Simulation summary

the reaction Al(CH3CH(CH2)CH3)3F* → Al(CH3CH(CH2)CH3)2F* + CH3CH(CH2)CH3* on Al-terminated RuAl(100)
functional: rev-vdW-DF2
remark: this method puts whole depositions too far uphill
surface reaction energy ΔE, each adsorbate in its own cell: -0.32 eV

the reaction SiH2* → SiH* + H* on Si-terminated TaSi2(10-12)
functional: optB88-vdW//rev-vdW-DF2
remark: not checked against measurements
surface reaction energy ΔE, each adsorbate in its own cell: -0.22 eV

clean ruthenium (0001) surface, reaction Hf(MeCp)2Me(OMe) → C14H19HfO* + H* (by C-H scission; Hf(MeCp)2Me(OMe) = methoxo(methyl)bis(methylcyclopentadienyl)hafnium) at a full inhibitor layer of trimethoxy(propyl)silane (bound by Si(nPr)(OMe)3 → SiC6H15O3* + ½ H2; 1.9 per nm²), less one molecule per cell,, surface cell area 1.57 nm²
functional: optB88-vdW//r²SCAN+rVV10
remark: not checked against measurements; other bonds change too
reaction energy from the separated reactants to the adsorbed products: -1.56 eV

reaction Mo((CH3)3CN)2(N(CH3)2)2* → Mo((CH3)3CN)(N(CH3)2)2* + (CH3)3CN* on Si-terminated hexagonal MoSi2(10-11)
functional: rev-vdW-DF2
remark: this method puts whole depositions too far uphill
surface reaction energy ΔE, each adsorbate in its own cell: -1.47 eV

alpha-cristobalite SiO2 (101) surface, single silanol coverage 4.9 /nm², reaction O-Hf(OEt)3* → O-Hf(OH)(OEt)2* + CH2=CH2 (alkene elimination; following O-H* + Hf(OEt)4 → O-Hf(OEt)3* + EtOH; the grafted Hf is bonded to one O and one OH of the surface), 1.63 nm² supercell
functional: HSE06-D3(BJ)//r²SCAN+rVV10
remark: not checked against measurements
reaction energy with products at infinite separation: 0.99 eV
ΔE_rxn (separated products, best site found): 0.91 eV
surface reaction energy excluding product desorption: 0.62 eV
energy of desorption of the gaseous product: 0.37 eV

reaction RhCp(CO)2* + O* → Rh(cyclo[CCHCHCHCH])(CO)2* + OH* on Rh(111)
functional: rev-vdW-DF2
remark: this method puts whole depositions too far uphill; a ligand is bound by another atom than usual
surface reaction energy ΔE, each adsorbate in its own cell: -0.59 eV

dissociation of adsorbed CCHO into adsorbed CCO and H on Ir(211)
functional: r²SCAN+rVV10//rev-vdW-DF2
remark: not checked against measurements
surface reaction energy ΔE, each adsorbate in its own cell: -0.25 eV

dissociation of adsorbed BH2 into adsorbed BH and H on Mo(321)
functional: r²SCAN+rVV10//rev-vdW-DF2
remark: not checked against measurements
surface reaction energy ΔE, each adsorbate in its own cell: -0.17 eV